formula & symmetry & system & method & result \\
\hline
trigonal K1 Nb3 O9 Rb2 & P3m1, no. 156 & pressurized to 6 GPa & r2SCAN meta-GGA & strong-absorption onset (α = 10 μm⁻¹) 3.547 eV; reflectance R at λ = 589 nm 17.36 %; 589 nm refractive index 2.429; extinction coefficient κ (λ = 589 nm) 0.000; 193 nm refractive index 0.804; extinction coefficient κ (λ = 193 nm) 0.819 \\
hexagonal Ba1 Cd1 H1 N1 & P6$_3$mc, no. 186 & - & r2SCAN meta-GGA & strong-absorption onset (α = 10 μm⁻¹) 2.716 eV; reflectance R at λ = 589 nm 24.20 %; 589 nm refractive index 2.920; extinction coefficient κ (λ = 589 nm) 0.205; extinction coefficient κ (λ = 193 nm) 1.186 \\